DFT results

[optPBE-vdW] Li2PbGeTe2SSe (Cm, no. 8): energy of mixing from Li2PbGeS3Se and Li2PbGeTe3Se in the Cm structure = 12.62 meV/atom
[MS2] Li2PbGeTeS2Se (Cm, no. 8) (remark: doubtful: it includes the strain energy of another functional's geometry): energy of mixing from Li2PbGeS3Se and Li2PbGeTe3Se in the Cm structure = 16.93 meV/atom